Task: estimate the PBEsol result for Rh$_{4}$Ta$_{3}$Hf (Cm) (+1.6% equibiaxial strain in (001)).
Answer: longest distance from Rh to its first shell of neighbours 3.234 Å and strain normal to the (001) plane -1.320 %

Q: What does r2SCAN give for Rh$_{5}$Ta$_{3}$ (Cmmm)?
A: The longest distance from Rh to its first shell of neighbours is 2.885 Å.

Task: estimate the r2SCAN result for Rh2Ni2Mg3In (Fmmm).
Answer: longest distance from Rh to its first shell of neighbours 2.681 Å

Task: estimate the r2SCAN result for Ru2RhNiAl4 (Pmm2) (-3% uniaxial strain along [100]).
Answer: longest distance from Rh to its first shell of neighbours 2.995 Å and mean transverse strain 0.835 %

Task: estimate the r2SCAN result for CuRhTi (C2/c) (+3% equibiaxial strain in (010)).
Answer: longest distance from Rh to its first shell of neighbours 3.059 Å and strain normal to the (010) plane -2.187 %

Q: What does r2SCAN give for RhGeO$_{4}$ (Cmmm)?
A: The longest distance from Rh to its first shell of neighbours is 1.977 Å.

Task: estimate the r2SCAN result for Ba4RhAsBrCl (P2/m) (-1% uniaxial strain along [010]).
Answer: longest distance from Rh to its first shell of neighbours 3.113 Å and mean transverse strain 0.308 %

Q: What does r2SCAN give for Ga$_{2}$RhMg$_{3}$ (Immm) (+2% axial strain in the [100] direction)?
A: The longest distance from Rh to its first shell of neighbours is 2.738 Å.

Q: What does r2SCAN give for Zn$_{3}$Rh$_{6}$NbHf$_{2}$ (Immm) (-2.25% axial strain in the [010] direction)?
A: The longest distance from Rh to its first shell of neighbours is 3.182 Å and the mean transverse strain is 0.931 %.

Task: estimate the HSE06+D3 result for RhBr$_{3}$ (C2/m) (at 1 GPa).
Answer: longest distance from Rh to its first shell of neighbours 2.470 Å and change in volume -5.254 %

Q: What does r2SCAN give for PtRhFeV (Pmmm) (+1% axial strain in the [001] direction) (remark: doubtful)?
A: The longest distance from Rh to its first shell of neighbours is 2.730 Å and the mean transverse strain is -0.325 %.

Q: What does HSE06+D3 give for HRhS$_{2}$ (Pmn2$_{1}$) (-2% equibiaxial strain in (010))?
A: The longest distance from Rh to its first shell of neighbours is 2.360 Å and the strain normal to the (010) plane is 2.416 %.